First-principles data

AlAs, +4.5% uniaxial strain along [001], other dimensions held; DFT (PBE); wavenumber of the lowest-lying optical phonon at the Brillouin zone centre (negative if imaginary): 327.8 1/cm; average high-frequency dielectric constant: 10.02; vs lab value: unstrained AlAs (F-43m): electronic permittivity = 8.16 (300 K)